Formula  Space group  Functional  Static k value
Ba2SnS3F2  Pnma  r2SCAN  9.5